DFT results

According to r2SCAN meta-GGA, an O atom (bonded to 2 In and 2 Zn; 2.49 Å from the defect) at interstitial H (charge +1; as a hydroxyl; nearest metals Zn at 2.3 Å, Zn at 2.5 Å, In at 2.6 Å, In at 2.8 Å and In at 2.8 Å) in amorphous In-Ga-Zn oxide (In:Ga:Zn = 3:1:1) (remark: such values missed their lab check; a learned potential made the glass; includes a lasting rearrangement of the glass) has a quadrupole coupling C_Q of ¹⁷O of 3.34 MHz and a field-gradient asymmetry η of 0.65.
According to r2SCAN-D4//ωB97X-D3(BJ), the gas-phase dissociative ionization e⁻ + TeMe(NiPr2) → Te(NiPr2) + CH3⁺ + 2 e⁻ (remark: not checked against measurements) has a thermochemical threshold energy at 0 K of 11.93 eV.